Simulation summary

Task: estimate the GGA-PBEsol result for Pd substituting for Cu (site 2 of 5) in Co3Ni2Cu5 (P3m1) (20% Pd).
Answer: unit-cell edge length a 2.524 Å, c 20.45 Å, mean dopant-site bond length (CN = 12) 2.589 Å and volume change per atom 4.028 %

Q: What does r²SCAN give for Cu substituting for Mn in V2MoMn (P4/mmm) (1 in 8)?
A: The density of electronic states g(E) within roughly 0.4 eV on either side of the Fermi level is 0.658 states/eV per atom.

Q: What does r²SCAN give for a Cd substitutional on Ga (Cd(Ga)) in GaSn₂Sb (I4̄2d) (site fraction 1/8)?
A: The density of electronic states g(E) within roughly 0.4 eV on either side of the Fermi level is 0.141 states/eV per atom.

Q: What does rSCAN give for Cs₂NaScH₆ (Fm3̄m)?
A: The average electron effective mass is 0.93 m_0.